r²SCAN+rVV10//rev-vdW-DF2 gives CHCHCHCHC adsorbed on Al/Ni-terminated NiAl(110) (remark: the same calculation in rev-vdW-DF2 missed its lab check) a formation energy referenced to gas-phase CH₄ and H₂ of 6.78 eV.
rev-vdW-DF2 gives O* on Ru(0001) with 3.9 pre-adsorbed O* per nm² (lateral cell area: 1.02 nm²) (remark: this method missed its lab check on clean surfaces) a formation energy referenced to gas-phase H₂O and H₂ of -0.09 eV and an E_ads − E_ads(clean surface), positive if weaker of 0.54 eV.
rev-vdW-DF2 predicts that CCHCHC adsorbed on the Rh (211) facet (remark: this method missed its lab check) has a formation energy referenced to gas-phase CH₄ and H₂ of 3.69 eV.
optB88-vdW//rev-vdW-DF2 gives CH₂CHCH adsorbed on O-precovered Mo(110) with 9.1 O atoms per nm² (lateral cell area: 1.75 nm²) (remark: the same calculation in rev-vdW-DF2 missed its lab check on clean surfaces) a formation energy referenced to gas-phase CH₄ and H₂ of 2.63 eV.
RPBE//rev-vdW-DF2 gives BO adsorbed on Al-terminated θ-CuAl2(001) (remark: the same calculation in rev-vdW-DF2 missed its lab check) an E_f [BH₃(g)/H₂O(g)/H₂(g) reference] of -1.34 eV.
optB88-vdW//rev-vdW-DF2 predicts that MoO₂(NH₃)Br bound to the (001) face of β-Mo₂N terminated by both molybdenum and nitrogen (remark: the same calculation in rev-vdW-DF2 missed its lab check) has a formation energy (reference states: Mo(s), HBr(g), NH₃(g), H₂O(g), H₂(g)) of -5.29 eV.
r²SCAN+rVV10//rev-vdW-DF2 predicts that adsorbed Ti(HBr)(NH)Br₃ on N/Ti-terminated TiN(100) (remark: the same calculation in rev-vdW-DF2 missed its lab check) has a reaction energy to form it from solid titanium and gaseous HBr, NH₃ and H₂ of -8.60 eV.
rev-vdW-DF2 predicts that CH3CH(CH3)NC(CH3)NC(CH3)2O adsorbed on Cu(111) (remark: this method missed its lab check) has a formation energy relative to CH₄(g), NH₃(g), H₂O(g) and H₂(g) of 6.62 eV.
DD-PBE0 gives Cl on O's site in amorphous In-Ga oxide (In:Ga = 1:1) (at an O site originally bonded to Ga at 1.84 Å, Ga at 1.84 Å, In at 2.18 Å, Fermi level at the conduction band minimum, against ½Cl2 and ½O2) (remark: a learned potential made the glass; not checked against measurements; one site in one model; the ion has left its site, so it's more like an interstitial near a neutral vacancy) a formation energy of the defect in the -1 charge state of 3.12 eV.
DD-PBE0 gives a peroxide O-O bond arising from self-trapping of holes (net charge +2) in amorphous In-Ga-Zn-O with [In]:[Ga]:[Zn] = 10:1:1 (in a few-Å radius around an O site at the VB edge (original nearest neighbors Zn 1.91 Å, In 2.09 Å, In 2.11 Å), EF at the CB edge, perfect film as reference) (remark: a learned potential made the glass; not checked against measurements, and a related check on crystals missed; one site in one model) a formation energy of the defect in the +2 charge state of 2.85 eV.
RPBE//rev-vdW-DF2 predicts that Mo((CH3)3CN) adsorbed on Mo/Si-terminated tetragonal MoSi2(110) (remark: the same calculation in rev-vdW-DF2 missed its lab check) has a reaction energy to form it from solid molybdenum and gaseous CH₄, NH₃ and H₂ of 4.89 eV.
rev-vdW-DF2 gives PF adsorbed on Al/Ir-terminated IrAl(110) (remark: this method missed its lab check; an adsorbate has partly split) an E_f [HF(g)/PH₃(g)/H₂(g) reference] of -2.05 eV.
HSE06 gives interstitial F in amorphous In-Ga-Zn oxide (In:Ga:Zn = 1:2:1) (at a site where it rests at charge -1 as a fluoride ion, with F bonded to Ga at 1.97 Å, Ga at 2.02 Å, Fermi level at the conduction band minimum, against ½F2) (remark: a learned potential made the glass; not checked against measurements; one site in one model) a formation energy of the defect in the -1 charge state of -3.45 eV.
RPBE//rev-vdW-DF2 predicts that CH₂NHC on Si-terminated CoSi₂(111) (remark: the same calculation in rev-vdW-DF2 missed its lab check) has an E_f [CH₄(g)/NH₃(g)/H₂(g) reference] of 3.70 eV.
r²SCAN predicts that a Si vacancy near the interface of pseudomorphic Si0.5Ge0.5 on Si(001) (4.9 Å into the Si0.5Ge0.5 from interface 1, at a site bonded to 2 Ge + 2 Si, Fermi level at the VBM of Si0.5Ge0.5, against Si) (remark: one site in one model; not checked against measurements) has a formation energy, charge state 0 of 2.90 eV, a formation energy, charge state -1 of 3.04 eV and a formation energy, charge state -2 of 3.43 eV.
HSE06 gives the O-site N dopant in a-Ga₂O₃ (O site, d(Ga–O) = 1.79, 1.86, 1.98 Å in the defect-free cell, EF = E_CBM, chemical potentials from ½N₂ and ½O₂) (remark: a learned potential made the glass; not checked against measurements, and a related check on crystals missed; one site in one model) a formation energy of the defect in the +1 charge state of 6.93 eV and a formation energy of the defect in the -1 charge state of 3.36 eV.
RPBE//rev-vdW-DF2 gives AlCl3F adsorbed on Al-terminated Al3Ta(110) (remark: the same calculation in rev-vdW-DF2 missed its lab check) a reaction energy to form it from solid aluminum and gaseous HCl, HF and H₂ of -5.80 eV.
r²SCAN predicts that the nitrogen-on-oxygen substitutional defect in InGaZnO₄ (amorphous, low density, 4.75 g/cm³) (O site, d(O–Ga) = 1.86, 1.89 Å and d(O–In) = 2.23 Å in the pristine structure, EF = E_CBM, chemical potentials from ½N₂ and ½O₂) (remark: a learned potential made the glass; not checked against measurements, and a related check on crystals missed; one site in one model; includes a lasting rearrangement of the glass) has a formation energy of the defect in the +1 charge state of 5.27 eV.
HSE06 predicts that interstitial O in amorphous In-Ga-Zn oxide (In:Ga:Zn = 3:1:1) (at a site where it rests at charge 0 as a peroxide ion, with O bonded to Ga at 2.08 Å, In at 2.11 Å, and O bonded to In at 2.18 Å, In at 2.24 Å, In at 2.43 Å, Fermi level at the conduction band minimum, against ½O2) (remark: a learned potential made the glass; not checked against measurements, and a related check on crystals missed; a single hole may be bound too weakly; one site in one model; a lower form of another sort isn't counted) has a formation energy of the defect in the -1 charge state of 0.40 eV.
HISS gives H interstitial near the amorphous Al₂O₃/amorphous InGaZn₄O₇ interface (within amorphous Al₂O₃, 1.5 Å off interface 2, attached to 1 O in charge state q = +1, to 2 Al in charge state q = -1, electron chemical potential at the VBM of a-InGaZn₄O₇, H₂ molecules as reference) (remark: one site in one model; not checked against measurements) a formation energy, charge state 0 of 2.43 eV and a formation energy, charge state -1 of 4.42 eV.
DD-PBE0 predicts that O interstitial in 2:1:2 (In:Ga:Zn) amorphous In-Ga-Zn oxide (at a site where it rests at charge 0 as a peroxide ion, with O bonded to Ga at 2.12 Å, In at 2.23 Å, and O bonded to Ga at 1.94 Å, Zn at 1.97 Å, Fermi level at the conduction band minimum, against ½O2) (remark: a learned potential made the glass; not checked against measurements, and a related check on crystals missed; one site in one model) has a formation energy of the defect in the 0 charge state of 1.05 eV and a formation energy of the defect in the -2 charge state of -1.03 eV.
RPBE//rev-vdW-DF2 gives Ta(CH3O)3(NH2) adsorbed on N-terminated ε-TaN(10-11) (remark: the same calculation in rev-vdW-DF2 missed its lab check) a formation energy (reference states: Ta(s), CH₄(g), H₂O(g), NH₃(g), H₂(g)) of -0.84 eV.
RPBE//rev-vdW-DF2 predicts that Al(N(CH3)2)2 adsorbed on Al-terminated Al3Ti(110) (remark: the same calculation in rev-vdW-DF2 missed its lab check) has a reaction energy to form it from solid aluminum and gaseous CH₄, NH₃ and H₂ of 3.17 eV.
DD-PBE0 predicts that oxygen interstitial defect in a-Ga-Zn-O, Ga/Zn = 2/1 (EF = Ec, μ = ½E(O₂), O_a–O_b peroxo species when q = 0, r(O_a–Ga) = 2.06, 2.22 Å, r(O_b–Ga) = 1.95, 2.08 Å) (remark: a learned potential made the glass; not checked against measurements, and a related check on crystals missed; a single hole may be bound too weakly; one site in one model) has a formation energy of the defect in the -1 charge state of -0.50 eV.
RPBE//rev-vdW-DF2 predicts that Al(N(CH3)2)2Cp adsorbed on Al/Co-terminated CoAl(110) (remark: the same calculation in rev-vdW-DF2 missed its lab check; the program warned about an electronic state) has a formation energy E_f with respect to Al(N(CH₃)₂)2Cp(g) of -0.95 eV and a reaction energy to form it from solid aluminum and gaseous CH₄, NH₃ and H₂ of 10.02 eV.
HISS predicts that a-HfO₂/a-In₃GaZn₂O₈ interface with a nearby oxygen vacancy (a-In₃GaZn₂O₈ side, 5.0 Å from interface 1, local coordination 3 Ga + 1 Zn, Fermi level at the valence band maximum of a-In₃GaZn₂O₈, O₂ molecule reference) (remark: one site in one model; not checked against measurements) has a formation energy, charge state 0 of 4.32 eV.
HSE06 (relaxed in HSE06) gives one extra H2O molecule (intact or dissociated into two OH groups) in amorphous In-Ga-Zn-O (In:Ga:Zn = 3:2:1) (at a site beside a void where it rests at charge 0 as two hydroxyls, with O bonded to Ga at 1.98 Å, In at 2.23 Å, In at 2.44 Å, and O bonded to Ga at 1.97 Å, In at 2.18 Å, Fermi level at the conduction band minimum, against water vapour) (remark: a learned potential made the glass; not checked against measurements, and a related check on crystals missed; without dispersion; one site in one model) a formation energy of the defect in the 0 charge state of -1.03 eV.
r²SCAN+rVV10//rev-vdW-DF2 predicts that acac adsorbed on Al/Rh-terminated RhAl(110) (acac: acetylacetonate) (remark: the same calculation in rev-vdW-DF2 missed its lab check) has an E_f [CH₄(g)/H₂O(g)/H₂(g) reference] of 4.53 eV.
rev-vdW-DF2 gives CCHCH₂CCCH₂CH₂CHO adsorbed on the Ir (211) facet (remark: this method missed its lab check) an E_f [CH₄(g)/H₂O(g)/H₂(g) reference] of 6.16 eV.
r²SCAN+rVV10//rev-vdW-DF2 gives Ru(CO)₃ on the Ru/Si-terminated CsCl-type RuSi(110) surface (remark: the same calculation in rev-vdW-DF2 missed its lab check) a reaction energy to form it from solid ruthenium and gaseous CH₄, H₂O and H₂ of 4.94 eV.
rev-vdW-DF2 gives CH2N adsorbed on Si-terminated C49-TiSi2(021) (axes a < c < b) (remark: this method missed its lab check) an E_f [CH₄(g)/NH₃(g)/H₂(g) reference] of 0.62 eV.
rev-vdW-DF2 gives SiHN(CH3)2 adsorbed on Si-terminated NiSi2(111) (remark: this method missed its lab check) a formation energy relative to CH₄(g), NH₃(g), SiH₄(g) and H₂(g) of 0.70 eV.